Computed values

Al2NP (space group Cm, No. 8) by HSE06 => calculated largest spacing between adjacent energy levels near the Fermi level 0.923 eV, calculated highest occupied to lowest unoccupied eigenvalue gap 0.923 eV
V3FeGaSe8 (space group R3m, No. 160), Vac_Se× (next to 1 Ga and 3 V), vs. pure elements, 26 atoms/cell by PET-OMat-S (machine-learned potential) => formation enthalpy 2.30 eV
TiGeO4 (space group Cm), neutral H interstitial, 36-atom cell, from the pure elements by r2SCAN+rVV10 => formation enthalpy 0.23 eV
Nb2MoVS8 (space group P-6m2, No. 187), Sb_S (site 1 of 4), dopant: Sb, 12.5% by r2SCAN+D3(BJ) => mean density of states in a window of roughly ±0.4 eV centred on EF 0.301 states/eV per atom, DOS spin polarization near EF -25.86 %, total spin moment ms of the cell 1.751 μB, maximum local spin moment 0.975 μB
PtSSe, atomically thin sheet by AM05 (remark: doubtful) => EA 4.69 eV
Mg2AgAlS4 (space group I-42m, No. 121) by LDA (remark: doubtful: it includes the strain energy of another functional's geometry) => formation energy from the elements -1.17 eV/atom
Pt3Sn (space group P63/mmc, No. 194) by TASK => calculated band-gap energy 0.00 eV
Pd3Se (space group I-4, No. 82) by HSE06 (remark: doubtful: it includes the strain energy of another functional's geometry) => formation energy from the elements -0.32 eV/atom
YZnAsO (space group R-3m), (11-20) surface, 5.9 Å film by SOGGA (remark: doubtful: it includes the strain energy of another functional's geometry) => surface energy 0.93 J/m^2
Hf2Se, (0001) film, about 12 Å thick, with Ti for the outermost Hf by r2SCAN+SOC => mean density of states in a window of roughly ±0.2 eV centred on EF 0.520 states/eV per atom, maximum local spin moment 0.710 μB, maximum absolute local orbital moment 0.026 μB
Cd3Hg2ZnSe6 (space group Pm), I substituting for Se (site 5 of 6), 1 in 12 by r2SCAN => calculated largest spacing between adjacent energy levels near the Fermi level 0.417 eV, calculated highest occupied to lowest unoccupied eigenvalue gap 0.000 eV
Ga8Al4AsPSb10 (space group Cm, No. 8) by PET-OMAD-S (machine-learned potential) => GH 27.98 GPa, modulus of elasticity (Hill average) 71.14 GPa, maximum zone-centre vibrational frequency of the computational cell 336.5 cm-1, enthalpy of mixing ΔH_mix from the P3m1 end members Ga4Al2AsSb5 and Ga4Al2PSb5 -0.530 meV/atom, ν (Hill average) 0.272, hardness (Vickers, empirical estimate) 4.224 GPa
RhPd (space group P-3m1, No. 164), (0001) facet, 8.9 Å thick film by r2SCAN => surface energy 1.34 J/m^2
NaCl-type BaPo by PET-MAD-S 1.6 (machine-learned potential) => B0 30 GPa
TiPtAu (space group P4/nmm, No. 129), (1 1 0) facet, 9.5 Å thick film by PBEsol => surface energy 1.63 J/m^2
Mo2C (space group Pnnm), (010) surface, 7.8 Å film by HSE06 => mean density of states in a window of roughly ±0.2 eV centred on EF 0.622 states/eV per atom